DFT results

Q: What does r2SCAN meta-GGA give for IrRu2V5 [I4/mmm]?
A: The Vzz(Ir) is 11.5 ×10²¹ V/m² and the EFG asymmetry (Ir) is 0.00.

Q: What does r²SCAN with HSE06 band edges give for Mg on the Ba site in AsBaFMg [P4/nmm] (in the growth limit that most favours this defect)?
A: The formation energy ΔEf with the Fermi level at the center of the bandgap is 1.18 eV.

Task: estimate the HSE06 hybrid DFT result for Br5ITl2V [Imm2].
Answer: calculated energy band gap 1.1 eV

Q: What does HSE06+SOC give for holes in Ca3LaP2N [Immm]?
A: The Seebeck coefficient at 900 K and a carrier concentration of 1e+18 cm⁻³ is 666 μV/K, the Seebeck coefficient at 900 K and a carrier concentration of 1e+19 cm⁻³ is 468 μV/K, the Seebeck coefficient at 900 K and a carrier concentration of 1e+20 cm⁻³ is 275 μV/K and the Seebeck coefficient at 900 K and a carrier concentration of 1e+21 cm⁻³ is 110 μV/K.